optB88-vdW gives AgLa2Si (Fm-3m) a volume per atom of 26.6 Å³ per atom. r²SCAN gives BiPtTe (Pmn2_1) (under uniaxial strain of +0.8% in the [001] direction) a volume per atom of 26.5 Å³ per atom. GFN1-xTB (tight binding) gives SnPb3Se4 (R-3m) (biaxially strained by -3% in the (0001) plane) a volume per atom of 24.5 Å³ per atom. HSE06 gives Pb5S2Se3 (R-3m) a volume per atom of 28.2 Å³ per atom. GGA-PBEsol gives TaHfK2O6 (Fm-3m) a volume per atom of 13.4 Å³ per atom. GGA-PBEsol predicts that AlAg2BSe4 (I-4) has a volume per atom of 21.3 Å³ per atom. BEEF-vdW gives In2Cd2Zn3S8 (F222) (biaxially strained by -3.6% in the (001) plane) a volume per atom of 23.4 Å³ per atom. r2SCAN+rVV10 gives Ge3S4Te2 (P3m1) a volume per atom of 22.3 Å³ per atom.